Calculated properties

r2SCAN gives ordered Hf1.5Zr0.5NbN3 [P3m1] (-1.2% biaxial strain in the (0001) plane) a volume of 11.2 A^3/atom.

r2SCAN predicts that cadmium metastannate (CdSnO3) [R32] (remark: doubtful) has a directionally averaged hole effective mass (harmonic mean) of 1.661 m_0.

r2SCAN gives BaTiO3 [I4/m] a theoretical lowest direct band-gap energy E_dir of 2.990 eV. Experimentally, BaTiO3 (tetragonal, P4mm) has a smallest direct gap of 3.13 eV (single crystal, 298 K, from k^2 extrapolation, optical absorption edge).

PBE+U gives Cr3BaO7 [Pmmn] a maximum spin magnetic moment on a single atom of 2.380 μ_B.

PBE gives SnTi2O6 [C222] a volume of 21.4 A^3/atom.

GW (G0W0 from PBE) gives rock-salt LiCl [Fm-3m] (-0.8% uniaxial strain along [001]) a theoretical lowest direct band-gap energy E_dir of 9.090 eV. Experimentally, unstrained LiCl (NaCl structure, Fm-3m) has a band gap of 9.4 eV.

PBE predicts that fcc ruthenium metal has a bulk modulus B of 309 GPa. Experiment gives Ru (P63/mmc) a bulk modulus of 327.1 GPa.

PET-MAD-S 1.6 (machine-learned potential) predicts that LiNa5Se6 [P-62m] (at 6 GPa) has a volume of 21.1 A^3/atom.